Calculations on Zn$_3$Sb$_2$O$_6$ (P2$_1$/c, no. 14) with DFT-PBEsol yield a mean Sb–neighbor distance (3 nearest neighbors) of 1.976 angstrom.
Calculations on Sr4Ni4Sb3AsN2 (P1) with DFT-r2SCAN yield a mean Sb–neighbor distance (3 nearest neighbors) of 2.544 angstrom.